First-principles data

When TmNi4B (P6/mmm) is calculated with r²SCAN (remark: metallic, and in good metals electrons carry most of the heat), the bulk/shear modulus ratio is 2.09, the longitudinal wave speed cL is 5.54 km/s, the speed of sound (transverse waves) is 2.99 km/s, the Debye velocity is 3.34 km/s, the T_Debye is 436 K and the lower limit of lattice thermal conductivity is 1.2 W/m-K.
When Sc3BO6 (Cmc21) is calculated with r²SCAN, the bulk/shear modulus ratio is 2.06, the longitudinal wave speed cL is 8.52 km/s, the speed of sound (transverse waves) is 4.62 km/s, the Debye velocity is 5.16 km/s, the T_Debye is 711 K and the lower limit of lattice thermal conductivity is 2.1 W/m-K.
When CrNi8 (I4/mmm) is calculated with r²SCAN (remark: metallic, and in good metals electrons carry most of the heat), the bulk/shear modulus ratio is 1.88, the longitudinal wave speed cL is 6.14 km/s, the speed of sound (transverse waves) is 3.42 km/s, the Debye velocity is 3.81 km/s, the T_Debye is 514 K and the lower limit of lattice thermal conductivity is 1.5 W/m-K.
We ran r²SCAN+rVV10 on orthorhombic Sr4PS2 (Cmcm) and found that its bulk/shear modulus ratio is 1.61, its longitudinal wave speed cL is 4.74 km/s, its speed of sound (transverse waves) is 2.76 km/s, its Debye velocity is 3.06 km/s, its T_Debye is 293 K and its lower limit of lattice thermal conductivity is 0.59 W/m-K.